Computed values

rhombohedral lanthanum gallate (space group R3̄c, #167), neutral vacant lanthanum site by r²SCAN => change in total supercell magnetisation on introducing a vacancy 1 μ_B
Ti₆CN (space group C2, #5) by r²SCAN => net magnetic moment μ 0.00 μB per atom